Simulation summary

Task: estimate the r2SCAN+SOC result for an ordered Ta1.5Nb0.5Mo(110) slab (P4/mmm) (9.1 Å film).
Answer: electronic density of states near the Fermi level (within about 0.2 eV) 0.936 states/eV per atom

Task: estimate the LDA result for a TiWO3(001) slab (C2/m) (13.3 Å film).
Answer: electronic density of states near the Fermi level (within about 0.2 eV) 0.629 states/eV per atom

Q: What does PBEsol give for a Lu2Au2Sn(101) slab (P4_2/mnm) (10.5 Å film) (remark: doubtful: this method may have relaxed the cell to another structure than the given one)?
A: The electronic density of states near the Fermi level (within about 0.2 eV) is 0.537 states/eV per atom.

Q: What does LDA give for a CoPtCu(100) slab (I4mm) (6.7 Å film)?
A: The electronic density of states near the Fermi level (within about 0.2 eV) is 1.150 states/eV per atom, the degree of spin polarisation around EF is -62.98 % and the max. atomic spin moment ms is 1.843 μ_B.

Q: What does PBEsol give for a CaY4Pt5(101) slab (P4/mmm) (13.5 Å film)?
A: The electronic density of states near the Fermi level (within about 0.2 eV) is 0.568 states/eV per atom.

Task: estimate the MVS result for a CrNi2(001) slab (I4/mmm) (16.0 Å film).
Answer: electronic density of states near the Fermi level (within about 0.2 eV) 1.189 states/eV per atom

Task: estimate the HSE03 result for a Ru3Pt2Ni(010) slab (Cm) (4.1 Å film).
Answer: electronic density of states near the Fermi level (within about 0.2 eV) 0.592 states/eV per atom, degree of spin polarisation around EF 16.50 % and max. atomic spin moment ms 1.318 μ_B

Q: What does PBEsol give for a Sc5Ru4In(110) slab (P4/mmm) (9.1 Å film)?
A: The electronic density of states near the Fermi level (within about 0.2 eV) is 0.796 states/eV per atom.

Task: estimate the HSE06 result for a CaLa2Zn(110) slab (P4mm) (12.9 Å film).
Answer: electronic density of states near the Fermi level (within about 0.2 eV) 0.881 states/eV per atom

Task: estimate the HISS result for a Ca8Rh(111) slab (Fm-3m) (12.7 Å film) (remark: doubtful).
Answer: electronic density of states near the Fermi level (within about 0.2 eV) 0.752 states/eV per atom

Task: estimate the r²SCAN result for Mg2YAu (Cmcm).
Answer: electronic density of states near the Fermi level (within about 0.2 eV) 0.578 states/eV per atom

Task: estimate the HSE06 result for a thin (100)-oriented layer of NiAu2In (about 8 Å thick ({110} on the underlying tetragonal axes), with Al for the outermost In) (remark: doubtful).
Answer: electronic density of states near the Fermi level (within about 0.2 eV) 0.261 states/eV per atom